Cu2Al4AsPSe4 (space group C222) / hybrid DFT (HSE06) (remark: doubtful: it includes the strain energy of another functional's geometry) / E_form -0.76 eV/atom
SrSnS2 (space group P21/m), (100) surface plane, 4.2 Å film / DFT-PBEsol / CBM depth below vacuum 2.54 eV
Hf2FeCo4Ni2 (space group C2) / MACE-MPA-0 (machine-learned potential) / E_form -0.30 eV/atom
Pt3Pd (space group P63/mmc), (0001) surface plane, 9.3 Å film / HISS (remark: doubtful) / near-Fermi-level density of states (DOS, window half-width ≈ 0.2 eV) 0.816 states/eV per atom
Cs3Cl2Br (space group P-3m1), O-for-Cl substitution, 1 in 8 / DFT (LDA) / total spin magnetic moment of the cell 1.002 μ_B / maximum atom-resolved spin moment 0.733 μ_B
TaPbSe2 (space group Cmcm) / DFT-PBEsol / near-Fermi-level density of states (DOS, window half-width ≈ 0.4 eV) 0.395 states/eV per atom
Ca2Co3O8 (space group C2/m), Cl-for-O substitution (site 1 of 3), 1 in 16 / hybrid DFT (HSE06) / total spin magnetic moment of the cell 5 μ_B
NbCu2Zn3 (space group P4/mmm), (110) surface plane, 8.0 Å film / MACE-MPA-0 (machine-learned potential) / surface energy per unit area 1.37 J/m^2
MgZnSSe (space group R3m), (11-20) surface plane, 4.0 Å film / DFT-PBEsol / CBM depth below vacuum 3.30 eV
Mg5Zr4 (space group I4/mmm), (100) surface, 9.8 Å film / WC (remark: doubtful: it includes the strain energy of another functional's geometry) / surface energy per unit area 1.21 J/m^2
Hf3Zr2S2Se8 (space group Cm), sheet, 1 layer / HSE06+D3(BJ) / ionization potential 6.25 eV
CaAu6Zn6 (space group C2/m), neutral missing Zn atom (site 1 of 2), 26-atom cell / hybrid DFT (HSE06) / near-Fermi-level density of states (DOS, window half-width ≈ 0.4 eV) 0.263 states/eV per atom
Sc6P2Te3S (space group P-1), N-for-P substitution, 1 in 6 / SG4 / near-Fermi-level density of states (DOS, window half-width ≈ 0.4 eV) 0.414 states/eV per atom
Ca3InGa, (001) thin film, about 8 Å thick ({110} on the underlying tetragonal axes), with Li for the outermost Ca / MS-B86bl / near-Fermi-level density of states (DOS, window half-width ≈ 0.2 eV) 0.485 states/eV per atom
Sr3NbAl2O9 (space group P-3m1), neutral missing Sr atom (site 2 of 2), 45-atom cell / DFT (r2SCAN) / near-Fermi-level density of states (DOS, window half-width ≈ 0.4 eV) 0.441 states/eV per atom
Zr4GaPN2 (space group P-6m2), O substituting for N, 1 in 8 / DFT (r2SCAN) / near-Fermi-level density of states (DOS, window half-width ≈ 0.4 eV) 0.322 states/eV per atom